{"formula": "defect complex of a threefold-coordinated vacancy and an adjacent tin impurity in HfO2 at Δμ(O) = −2 eV", "xc": "VASP (HSE06 single points, Freysoldt)", "first-electron trap depth [eV]": 2.33, "optical trap depth of the first electron [eV]": 4.05, "binding energy E_bind [eV]": 0.390}
{"formula": "four-coordinate vacancy next to Sn in ZrO2 (Δμ(O) = −2 eV)", "xc": "VASP (HSE06 single points, Freysoldt)", "first-electron trap depth [eV]": 2.02, "structural relaxation energy associated with the first electron [eV]": 1.81, "effective correlation energy U [eV]": -0.717}